Calculated properties

Formula; Symmetry; Case; Method; Result
calcium yttrium aluminate; I4mm; -; r²SCAN; formation energy -3.5 eV/atom
Ag2 Ba1 K1 Te4; I4mm; -; r²SCAN+rVV10; "shear modulus 16 GPa; Young's modulus 42 GPa"
Mn4Si; I4/m; -; r²SCAN; states at Fermi level 0.482 per eV per atom
KNaU2O6; Pmc21; -; r²SCAN+U; formation energy -3.1 eV/atom
O6 Si1 Th1 Ti1; Cm; -; r²SCAN; "density 6.20 g/cm³; energy above competing phases 126 meV/atom; cohesive energy 6.97 eV/atom"
Ga11 Ge7 Hg7 P25; P1; -; HSE06; theoretical band gap 1.3 eV
Ba1 Ra1 S4 Si1; Pnma; -; r²SCAN+rVV10; volume 28 Å³/atom
Mn2 O4 Sr1; Ama2; double counting: following, kelvin: 600; PBEsol+DMFT at 600 K; magnetic ions' share of the states at the poorer edge of the gap by DMFT, taken as 0 if there is no gap or a wide band sets it 66 %